{"formula": "amorphous SiO2 with 4.1 Si-CH3 per nm²", "case": "etch step (*O)3Si(CH3) + HCl(g) → (*O)3SiCl + CH4(g) (HCl replacing CH3), at the Si that starts bonded to O at 1.61, O at 1.64, O at 1.66 and C at 1.84 Å, whose 1.84 Å bond breaks, 1.45 nm² cell", "xc": "HSE06-D3(BJ)//r2SCAN+rVV10 with a CCSD(T) cluster correction", "remark": "r2SCAN+rVV10 missed its lab check on barriers; may include the release of crowding strain; one patch of a glass that a learned potential made; one site of one small amorphous model", "E(TS) − E(adsorbed reactants) [eV]": 2.50, "E_TS (relative to separated reactants) [eV]": 2.14, "E_a,rev (from adsorbed products) [eV]": 3.37}
{"formula": "clean 2×1-reconstructed Si(001) surface containing rebonded SB steps", "case": "reaction SiH3CH3(g) → SiH2CH3* + H* (dissociative adsorption) at two neighbouring rebonded atoms at a step's foot (bare Si and bare Si), A = 4.73 nm² per surface cell", "xc": "RPBE//r2SCAN+rVV10", "remark": "r2SCAN+rVV10 missed its lab check on barriers; other bonds change too; the steps were kept buckled, though a level form with spins is lower in some methods", "surface reaction barrier from the adsorbed reactant, E_act [eV]": 0.21}